First-principles data

When GaCr₃C₂ (No. 194) (+0.5% uniaxial strain along [11-20]) is calculated with PBEsol+DMFT, the largest lasting magnetic moment of any d shell in the paramagnetic regime is 0.537 μ_B, the largest equal-time local magnetic moment of any d shell is 1.983 μ_B and the quasiparticle mass renormalization is 1.474.
We ran PBEsol+DMFT on Ag₂Mn (No. 62) and found that its largest lasting magnetic moment of any d shell in the paramagnetic regime is 3.791 μ_B and its largest equal-time local magnetic moment of any d shell is 3.871 μ_B.
When Pt₃Mn (No. 194) is calculated with PBEsol+DMFT, the largest lasting magnetic moment of any d shell in the paramagnetic regime is 3.878 μ_B and the largest equal-time local magnetic moment of any d shell is 3.997 μ_B.
When Co₄Pd (No. 87) is calculated with PBEsol+DMFT, the largest lasting magnetic moment of any d shell in the paramagnetic regime is 0.962 μ_B, the largest equal-time local magnetic moment of any d shell is 1.676 μ_B and the quasiparticle mass renormalization is 2.558.
We ran PBEsol+DMFT on Pt₆Ti₂B (No. 225) and found that its largest lasting magnetic moment of any d shell in the paramagnetic regime is 0.654 μ_B, its largest equal-time local magnetic moment of any d shell is 1.661 μ_B and its quasiparticle mass renormalization is 1.288.
We ran PBEsol+DMFT on VNbSe₅ (No. 129) and found that its largest lasting magnetic moment of any d shell in the paramagnetic regime is 0.172 μ_B, its largest equal-time local magnetic moment of any d shell is 1.800 μ_B and its quasiparticle mass renormalization is 1.129.
We ran PBEsol+DMFT on Co₆MnTa (No. 123) (on the lattice of TaMnRh6) and found that its largest lasting magnetic moment of any d shell in the paramagnetic regime is 3.826 μ_B and its largest equal-time local magnetic moment of any d shell is 3.936 μ_B.
When Au₂RuO₅ (No. 107) (on the lattice of RuCu2O5) is calculated with PBEsol+DMFT, the largest lasting magnetic moment of any d shell in the paramagnetic regime is 0.559 μ_B, the largest equal-time local magnetic moment of any d shell is 1.581 μ_B and the quasiparticle mass renormalization is 1.392.
We ran PBEsol+DMFT on ZrVCN (No. 99) (on the lattice of TiZrCN) and found that its largest lasting magnetic moment of any d shell in the paramagnetic regime is 1.120 μ_B, its largest equal-time local magnetic moment of any d shell is 1.988 μ_B and its quasiparticle mass renormalization is 2.206.
When Cu₂AgO₄ (No. 2) (P-1 order with 67% unlike pairs) is calculated with PBEsol+DMFT, the largest lasting magnetic moment of any d shell in the paramagnetic regime is 0.214 μ_B, the largest equal-time local magnetic moment of any d shell is 0.837 μ_B and the quasiparticle mass renormalization is 1.572.
We ran PBEsol+DMFT on SrMoPO2 (P4/mmm) and found that its largest lasting magnetic moment of any d shell in the paramagnetic regime is 0.189 μ_B, its largest equal-time local magnetic moment of any d shell is 1.722 μ_B and its quasiparticle mass renormalization is 1.150.
We ran PBEsol+DMFT on Ru₄MnGe₃ (No. 139) and found that its largest lasting magnetic moment of any d shell in the paramagnetic regime is 3.387 μ_B and its largest equal-time local magnetic moment of any d shell is 3.589 μ_B.
When FePt3 (I4/mmm) (+0.75% biaxial strain in the (001) plane) is calculated with PBEsol+DMFT, the largest lasting magnetic moment of any d shell in the paramagnetic regime is 2.762 μ_B and the largest equal-time local magnetic moment of any d shell is 2.938 μ_B.
When Zn₃Co₂Fe₃ (No. 160) (at 3 GPa) is calculated with PBEsol+DMFT, the largest lasting magnetic moment of any d shell in the paramagnetic regime is 2.251 μ_B and the largest equal-time local magnetic moment of any d shell is 2.559 μ_B.
When PdPt₂Ni₂Ru (No. 99) is calculated with PBEsol+DMFT, the largest lasting magnetic moment of any d shell in the paramagnetic regime is 0.376 μ_B, the largest equal-time local magnetic moment of any d shell is 1.620 μ_B and the quasiparticle mass renormalization is 1.542.
When Mn₂Mg₂S₃Se (No. 8) (+3% uniaxial strain along [001], other dimensions held) is calculated with PBEsol+DMFT, the largest lasting magnetic moment of any d shell in the paramagnetic regime is 4.813 μ_B and the largest equal-time local magnetic moment of any d shell is 4.832 μ_B.